* tetragonal ferric oxide in I41/amd, #141, element: Fe: harmonic phonons (r²SCAN+U, with PBEsol+U's Born charges) single-axis r.m.s. atomic displacement √⟨u²⟩ of Fe at T = 0 K (r2SCAN with Hubbard U) 0.0394 Å, single-axis r.m.s. atomic displacement √⟨u²⟩ of Fe at T = 298 K (r2SCAN with Hubbard U) 0.07 Å